Simulation summary

When Cu2NiSnS4 (phase not stated) is measured, the optical gap is 1.35 eV (direct, Cu-rich and Ni-poor film, Tauc plot). Calculations on Cu2NiSnS4 [Fmm2] (double counting: fixed, bands: r2scan, kelvin: 600) with r²SCAN+DMFT at 600 K with a fixed double counting, paramagnetic yield an energy gap from paramagnetic DMFT of 0.0 eV, a maximum persistent local magnetic moment along one axis in the paramagnetic state (DMFT) of 0.64 Bohr magnetons and a maximum instantaneous local moment along a single axis (DMFT) of 1.09 Bohr magnetons.